First-principles data

Formula; Space group; Case; Method; Remark; Workfunction [eV]; measured
CNTi₂; No. 166; (101̄0) facet, 4.4 Å thick; PBEsol; -; 4.29; -
Br₂Cr; No. 12; freestanding sheet, N = 4 layers; LDA; not the ground state; 4.93; -
AgCuTi₂; No. 99; (1 1 0) facet, 8.9 Å thick; r2SCAN+SOC; -; 4.41; -
NiPd; -; (110) thin film, approx. thickness: 8 Å, orientation: {100} (parent cubic basis), substitution: Cu for outermost Ni; PBE; -; 4.74; -
fluorite-type CoSi₂; No. 225; (1 1 1) facet, 12.3 Å thick; PBEsol; -; 5.08; CoSi2 (Fm-3m): work function = 4.4 eV
CoFe; -; (110) film, about 8 Å thick; PBE; -; 4.85; -
LiAu3; -; (111) film, about 9 Å thick, with Al for the outermost Au; vdW-DF-C09; -; 3.96; -
S₂TaTi; No. 44; (1 0 0) facet, 4.9 Å thick; PBE; -; 3.96; -
CoRuSi₂; No. 4; (0 0 1) facet, 13.7 Å thick; PBEsol; -; 4.60; -
GeS; -; Sb substituting for Ge in a sheet, 25% Sb; SCAN; doubtful; 4.27; -
FeSb; No. 194; (101̄0) facet, 6.8 Å thick; PBE; -; 4.44; -
CN₂Ti₂Zr; No. 156; (112̄0) facet, 4.6 Å thick; r²SCAN; -; 3.33; -